tellurium (Te) (Cmmm, no. 65), (100) slab, film thickness 6.8 Å by optB88-vdW → surface energy per unit area 0.33 J/m^2
As2MgV (P6_3/mmc, no. 194), gold on the magnesium site, site fraction 1/8 by GGA-PBE → substitution energy 1.40 eV